DFT results

We ran r2SCAN+U on YCo2CmO6 (Pmc2_1, #26) (remark: One compound that might be among its lowest competing phases, Co3Cm4O10 (structure by analogy, space group P2_1/c, with 68 atoms in its primitive cell), went uncalculated, so the energy above the hull may be too low) and found that its energy above the ground-state hull is 28 meV per atom.
When Sn6TeSe3S2 (C2/m) is calculated with r2SCAN+rVV10, the enthalpy of formation is -0.40 eV atom⁻¹.
When TiRuPtZn (F-43m, #216) is calculated with r²SCAN, the cell volume per atom is 14.2 A^3/atom.
When CuAu4Zn3 (I4/mmm, #139) is calculated with r²SCAN, the CIE 1976 lightness is 87, the CIELAB a* is 9, the yellowness (b*) is 15 and the CIELAB chroma C* is 18.